Calculated properties

1. Cu6Co3TiZr2 in Fmmm: DFT-HSE06 formation enthalpy 0.03 eV atom⁻¹
2. chalcopyrite copper indium selenide, Cu-site Ni, 1/8 substitution: GAM total spin magnetic moment of the cell 1.075 Bohr magnetons, maximum local spin moment 0.747 Bohr magnetons
3. BaPdZnAl in R3m, neutral Pd-on-Al antisite, 32-atom cell: DFT-r2SCAN average nearest-neighbor outward relaxation at the defect site 0.029 Å, largest host-atom relaxation distance 0.218 Å
4. Sn4Zn in Ccce, (110) surface, t_film = 11.3 Å: PET-OMat-S (machine-learned potential) γ_surf 0.28 J/m^2
5. GaRu5Ti4 in P4/mmm, (110) surface, t_film = 4.3 Å: HSE12s WF 4.52 eV
6. Zn2Cu2Ca in I4/mmm, (100) surface, t_film = 6.2 Å: BLYP (remark: doubtful: it includes the strain energy of another functional's geometry) γ_surf 0.96 J/m^2
7. ScYSe2 in P4/mmm, Se-site P (next to 2 Sc and 4 Y), 1/16 substitution: DFT-HSE06 ΔE_sub -0.48 eV
8. Zr4AgZn in P4/mmm: DFT-HSE06 mean density of states in a window of roughly ±0.4 eV centred on E_F 0.553 states/eV per atom
9. NiAs-type CuSn, Sn-site In, In doping level: 6.25%: DFT-HSE06 mean density of states in a window of roughly ±0.4 eV centred on E_F 0.244 states/eV per atom
10. CsCl-type ruthenium monoaluminide, Ru-site Gd, Gd doping level: 12.5%: DFT-r2SCAN mean density of states in a window of roughly ±0.4 eV centred on E_F 0.455 states/eV per atom, spin polarisation near the Fermi level 0.85 %, total spin magnetic moment of the cell 7.412 Bohr magnetons, maximum local spin moment 6.877 Bohr magnetons
11. Ca4Zn3 in Fmmm: MACE-MPA-0 (machine-learned potential) V/N 28.1 A^3/atom
12. Ca5Ge3O in Fmmm, Ge-site Ga (site 3 of 3), 1/12 substitution: DFT-PBEsol ΔE_sub 0.40 eV